According to r2SCAN with HSE06 band edges, the V_{Zn} defect in AlZnAsSe (R3m) (remark: further charges may be stable) has a zero-phonon line energy E_ZPL for capture of an electron by the defect with charge -1 of 1.12 eV, an E_rel (e⁻ capture at q = -1) of 0.50 eV, a mean phonon energy ħω for electron capture at q = -1 of 28 meV, a lower bound on the HR factor for electron capture at charge -1 of 17.9, a classical CC-diagram barrier to nonradiative electron trapping by a defect of charge -1 of 0.19 eV and a photoluminescence peak energy for radiative recombination of a conduction-band electron with the defect in charge state -1 of 0.61 eV.

At the HSE06 level, the V_{Na} defect in Li₃NaSiO₄ (I4₁/a) (remark: further charges may be stable) shows a (0/−1) defect level above the top of the valence band of 0.65 eV and a (0/−1) defect level below the bottom of the conduction band of 5.83 eV.

At the HSE06 level, the random-alloy phase of LuV₀.₂₅Co₀.₇₅O₃ (Pnma) shows a calculated Eg of 1.57 eV.

At the r2SCAN level, a (100)-oriented surface of Zr₂Hf₂C₃ (C2/m) (top layer a half-occupied layer of C, then Zr) shows a mean in-plane tensile surface stress of 0.8 N/m.

At the r2SCAN level, the (11-20) surface of SrSiTeO6 (P312) (ending in O over O and O) shows a displacement of surface oxygen atoms away from the middle of the slab of 0.10 Å.

At the r2SCAN+rVV10 level, SnSe (Fmm2) shows an E_exf per unit area of 19.5 meV/Å², an E_exfol/atom of 88 meV/atom, an E_exf (lower-energy stacking) of 30.4 meV/Å² and an ionization potential (IP) of the isolated layer of 4.67 eV.

At the r2SCAN with HSE06 band edges level, Cl on O's site in InGa3O6 (P-1) (site 2i at 0.24 0.32 0.4, in the growth that favours it most) shows an E_f(q = +1, EF = E_VBM) of -1.67 eV and an E_f(q = 0, EF = E_VBM) of 2.06 eV.

At the HSE06 level, a (101̄)-oriented surface of Mg₆SeS₅ (C2/m) (top layer Mg₆SeS₅, then Mg₆SeS₅, from the bulk band edges) shows an ionization potential (IP) of 5.78 eV.

According to r2SCAN with HSE06 band edges, the N_{O} defect in Ga₅Bi₃O₁₂ (Ia3̄d) has a zero-phonon line energy E_ZPL for capture of an electron by the defect with charge 0 of 3.34 eV, an E_rel (e⁻ capture at q = 0) of 0.81 eV, a mean phonon energy ħω for electron capture at q = 0 of 50 meV, a lower bound on the HR factor for electron capture at charge 0 of 16.2, a classical CC-diagram barrier to nonradiative electron trapping by a defect of charge 0 of 1.96 eV and a photoluminescence peak energy for radiative recombination of a conduction-band electron with the defect in charge state 0 of 2.52 eV.

According to r2SCAN+U+rVV10, a (011̄5)-oriented surface of rhombohedral CrBr₃ (top layer Br, then Br) has a specific surface energy of 0.33 J/m².

At the r2SCAN level, the (102) surface of La2PdPtZn4 (Amm2) (ending in half a plane of La over La, Zn and Pt) shows a WF of 2.58 eV.

According to HSE06, the La_{Ba} defect in MgBa₂As₂ (Cmc2₁) (site 4a at 0 0.04 0) has a (+1/0) defect level above the top of the valence band of 1.44 eV and a (+1/0) defect level below the bottom of the conduction band of 0.02 eV.

According to r2SCAN+rVV10 with HSE06 band edges, Cd on Rb's site in Rb2CdCl4 (I4/mmm) has a ZPL (h⁺ capture at q = -1) of 3.31 eV, a relaxation energy for hole capture in charge state -1 of 1.24 eV, an average vibrational quantum for hole capture by a center of charge -1 of 15 meV, a lower bound on the Huang–Rhys factor S for hole capture in charge state -1 of 82.4, a classical activation energy for non-radiative capture of a hole by the defect with charge -1 of 0.87 eV and an emission peak energy for radiative hole capture in charge state -1 of 2.07 eV.

At the HSE06 level, Ho on Ca's site in CaSi(BO3)2 (R-3) (remark: further charges may be stable; 4f levels left out) shows a (+1/−1) defect level above the top of the valence band of 6.75 eV, a (+1/−1) defect level below the bottom of the conduction band of 1.10 eV, a (−1/−2) defect level above the top of the valence band of 7.30 eV, a (−1/−2) defect level below the bottom of the conduction band of 0.55 eV, a (−2/−3) defect level above the top of the valence band of 7.34 eV and a (−2/−3) defect level below the bottom of the conduction band of 0.51 eV.

According to DD-RSH-CAM, P on Ga's site in GaAl3P4 (P-43m) has a ZPL (h⁺ capture at q = +1) of 1.36 eV, a relaxation energy for hole capture in charge state +1 of 0.25 eV, an average vibrational quantum for hole capture by a center of charge +1 of 42 meV, a lower bound on the Huang–Rhys factor S for hole capture in charge state +1 of 5.9, a classical activation energy for non-radiative capture of a hole by the defect with charge +1 of 1.22 eV and an emission peak energy for radiative hole capture in charge state +1 of 1.11 eV.

According to r2SCAN, the (100) surface of TmCoGa5 (P4/mmm) (ending in TmCoGa2 over 3 Ga) has a WF of 4.15 eV.

According to r2SCAN with HSE06 band edges, the V_{F} defect in ScAcF₆ (R3̄) has a (+1/0) defect level above the top of the valence band of 7.26 eV, a (+1/0) defect level below the bottom of the conduction band of 1.77 eV, a (0/−1) defect level above the top of the valence band of 8.24 eV and a (0/−1) defect level below the bottom of the conduction band of 0.79 eV.

At the r2SCAN+rVV10 level, the (010) surface of As4Se2S3 (C2/c) (ending in S over Se2S2) shows a displacement of surface sulfur atoms away from the middle of the slab of -0.06 Å.

At the HSE06 level, the N_{Se} defect in Be₅Te₃Se₂ (I4̄m2) shows a (0/−1) defect level above the top of the valence band of 0.11 eV and a (0/−1) defect level below the bottom of the conduction band of 2.55 eV.

At the r2SCAN+U level, Ti₃LaBa₂O₉ (Cmmm) shows a first-neighbor distance r(Ti–O) of 1.98 Å, a first-neighbor distance r(La–O) of 2.69 Å and a first-neighbor distance r(Ba–O) of 2.81 Å.

At the r2SCAN with HSE06 band edges level, Pm on Ba's site in Ba3W2O9 (R-3c) (remark: 4f levels left out) shows a (+1/0) defect level above the top of the valence band of 3.81 eV and a (+1/0) defect level below the bottom of the conduction band of 1.20 eV.

At the HSE06 level, a (010)-oriented surface of Ba₂CuO₆H₆ (P2₁/c) (top layer H, then a half-occupied layer of O₄H₂ and BaH, from the bulk band edges) shows an ionization potential (IP) of 5.88 eV.

According to HSE06, the Scᵢ defect in ScY₃O₆ (Ia3̄) has a (0/−1) defect level above the top of the valence band of 4.88 eV, a (0/−1) defect level below the bottom of the conduction band of 0.48 eV, a (−1/−2) defect level above the top of the valence band of 5.21 eV and a (−1/−2) defect level below the bottom of the conduction band of 0.16 eV.

At the r2SCAN with HSE06 band edges level, the Al_{Zn} defect in Zn₇MgSe₈ (F4̄3m) (site 24g at 0 0.25 0.25, in the growth that favours it most) shows a midgap formation energy of -0.38 eV.